Computed values

formula & symmetry & case & theory & result \\
\hline
Ni$_8$Ga$_2$Sb & C2/m & - & r²SCAN & D(E) averaged from about 0.4 eV below to about 0.4 eV above E$_F$ 0.877 states/eV per atom \\
In$_3$Al$_2$P$_4$Sb(11-20) surface & R3m & slab thickness = 6.2 Å & HSE06 & theoretical min. direct gap 0.956 eV \\